[MS2] BaMgSiSn2 [No. 119]: N(E) within ~0.2 eV of EF = 0.317 states/eV per atom